{"formula": "tetragonal Al2NP", "sg": "P-4m2, tetragonal", "case": "-2.4% uniaxial strain along [100], other dimensions held", "xc": "PBEsol", "remark": "doubtful: the average over energy may be far from the value at the Fermi level itself, and can even change the other way", "DOS near E_F (about ±0.2 eV) [states/eV per atom]": 0.125}